At the r2SCAN level, BaMg2Tl2 (space group I4/mmm) shows a mean Bader charge (Ba) of 1.25 e, a mean Bader charge (Mg) of 1.29 e and a mean Bader charge (Tl) of -1.92 e.
According to r2SCAN, LaMg2Ag4 (space group I4/mmm) has an electrons per atom (filled shells, La 5d) of 2.6, a band centre from the Fermi level (filled shells, La 5d) of -2.22 eV, an electrons per atom (filled shells, La 4f) of 0.2, a band centre from the Fermi level (filled shells, La 4f) of -1.98 eV, an electrons per atom (filled shells, Ag 4d) of 9.8 and a band centre from the Fermi level (filled shells, Ag 4d) of -5.13 eV.